Calculated properties

GGA-PBEsol run on Ge4S2SeTe [P21/m] finished: minimum distance between any two atoms = 2.526 Å
r²SCAN run on Mo2SiGe3 [Cm] finished: minimum distance between any two atoms = 2.607 Å
r²SCAN run on intermetallic Co8Pt3 [C2/m, #12] finished: minimum distance between any two atoms = 2.515 Å
r²SCAN run on intermetallic CaAg3Ga3 [P2_1/m, #11] finished: minimum distance between any two atoms = 2.600 Å